Within ωB97M-V//ωB97X-D3(BJ), the gas-phase dissociation ScCl3(NHMe2) → ScCl3 + HNMe2 (remark: not checked against measurements) is found to have a bond dissociation energy (BDE) at 0 K of 1.80 eV.
the loss of SH from MoCl$_5$(SH) to give MoCl$_5$ in the gas phase was studied in ωB97M-V//ωB97X-D3(BJ) (remark: not checked against measurements; far from the other functionals), where its bond dissociation energy (BDE) at 0 K equals 0.44 eV.
Within PBE0-D3(BJ)//ωB97X-D3(BJ), the loss of CO from Ir(CO)$_2$(NO) to give Ir(CO)(NO) in the gas phase (remark: not checked against measurements) is found to have a bond dissociation energy (BDE) at 0 K of 1.77 eV.
Within PBE0-D3(BJ)//ωB97X-D3(BJ), the gas-phase dissociation SiMe3(Me-amd) → SiMe2(Me-amd) + CH3 (Me-amd: N,N'-dimethylacetamidinato) (remark: not checked against measurements) is found to have a bond dissociation energy (BDE) at 0 K of 3.41 eV.
Within B2GP-PLYP-D3(BJ)//ωB97X-D3(BJ), the gas-phase dissociation ZnCl2(CO) → ZnCl2 + CO (remark: not checked against measurements) is found to have a bond dissociation energy (BDE) at 0 K of 0.17 eV.
Within CCSD(T)//ωB97X-D3(BJ), the gas-phase dissociation SnMeCl2 → SnCl2 + CH3 (remark: not checked against measurements) is found to have a bond dissociation energy (BDE) at 0 K of 0.92 eV.
Within PBE0-D3(BJ)//ωB97X-D3(BJ), the gas-phase dissociation GaH3(NH3) → GaH2(NH3) + H (remark: not checked against measurements) is found to have a bond dissociation energy (BDE) at 0 K of 3.41 eV.
the loss of OH from V(OH)$_3$ to give V(OH)$_2$ in the gas phase was studied in CCSD(T)//ωB97X-D3(BJ) (remark: not checked against measurements), where its bond dissociation energy (BDE) at 0 K equals 3.99 eV.
the gas-phase dissociation ZrMeF3 → ZrF3 + CH3 was studied in r2SCAN-D4//ωB97X-D3(BJ) (remark: not checked against measurements), where its bond dissociation energy (BDE) at 0 K equals 2.97 eV.
Within PBE0-D3(BJ)//ωB97X-D3(BJ), vapor-phase Pt(O$_2$CH) splitting into one platinum atom and O$_2$CH (remark: not checked against measurements; a ground state's spin is unsure) is found to have a bond dissociation energy (BDE) at 0 K of 2.92 eV.
the gas-phase dissociation SiHMe(OEt)2 → SiH(OEt)2 + CH3 was studied in r2SCAN-D4//ωB97X-D3(BJ) (remark: not checked against measurements), where its bond dissociation energy (BDE) at 0 K equals 3.71 eV.
the splitting of a free BH$_2$I molecule into neutral BHI and H fragments was studied in CCSD(T)//ωB97X-D3(BJ) (remark: not checked against measurements), where its bond dissociation energy (BDE) at 0 K equals 4.39 eV.
Within r2SCAN-D4//ωB97X-D3(BJ), the loss of CO from Ru(CO)$_4$(NH$_3$) to give Ru(CO)$_3$(NH$_3$) in the gas phase (remark: not checked against measurements) is found to have a bond dissociation energy (BDE) at 0 K of 1.36 eV.
Within r2SCAN-D4//ωB97X-D3(BJ), the gas-phase dissociation Al(vinyl)Cl2 → Al(vinyl)Cl + Cl (remark: not checked against measurements) is found to have a bond dissociation energy (BDE) at 0 K of 5.04 eV.
the gas-phase dissociation BMe2I → BMeI + CH3 was studied in B2GP-PLYP-D3(BJ)//ωB97X-D3(BJ) (remark: not checked against measurements), where its bond dissociation energy (BDE) at 0 K equals 4.35 eV.
Within r2SCAN-D4//ωB97X-D3(BJ), the loss of NH$_2$ from SnH(NH$_2$)$_3$ to give SnH(NH$_2$)$_2$ in the gas phase (remark: not checked against measurements) is found to have a bond dissociation energy (BDE) at 0 K of 2.85 eV.
the gas-phase dissociation Ir(Me-amd)(C2H4)2 → Ir(C2H4)2 + Me-amd (Me-amd: N,N'-dimethylacetamidinato) was studied in B2GP-PLYP-D3(BJ)//ωB97X-D3(BJ) (remark: not checked against measurements), where its bond dissociation energy (BDE) at 0 K equals 3.81 eV.
the gas-phase dissociation Rh(dmae)2 → Rh(dmae) + dmae (dmae: 2-dimethylaminoethoxo) was studied in ωB97M-V//ωB97X-D3(BJ) (remark: not checked against measurements; a ground state's spin is unsure; spin-contaminated), where its bond dissociation energy (BDE) at 0 K equals 4.80 eV.
Within r2SCAN-D4//ωB97X-D3(BJ), the splitting of a free TeH(SH) molecule into neutral Te(SH) and H fragments (remark: not checked against measurements) is found to have a bond dissociation energy (BDE) at 0 K of 2.48 eV.
Within B2GP-PLYP-D3(BJ)//ωB97X-D3(BJ), the loss of NH$_3$ from SiCl$_2$(NH$_3$) to give SiCl$_2$ in the gas phase (remark: not checked against measurements) is found to have a bond dissociation energy (BDE) at 0 K of 0.86 eV.
Within r2SCAN-D4//ωB97X-D3(BJ), the splitting of a free TiCl$_4$(OH$_2$) molecule into neutral TiCl$_3$(OH$_2$) and Cl fragments (remark: not checked against measurements) is found to have a bond dissociation energy (BDE) at 0 K of 3.66 eV.
the gas-phase dissociation ZnMe(SiMe3) → Zn(SiMe3) + CH3 was studied in ωB97M-V//ωB97X-D3(BJ) (remark: not checked against measurements), where its bond dissociation energy (BDE) at 0 K equals 3.01 eV.
the gas-phase dissociation S(OMe)2 → S(OMe) + OCH3 was studied in B2GP-PLYP-D3(BJ)//ωB97X-D3(BJ) (remark: not checked against measurements), where its bond dissociation energy (BDE) at 0 K equals 2.66 eV.
Within B2GP-PLYP-D3(BJ)//ωB97X-D3(BJ), the splitting of a free HfHCl molecule into neutral HfCl and H fragments (remark: not checked against measurements; spin-contaminated) is found to have a bond dissociation energy (BDE) at 0 K of 2.78 eV.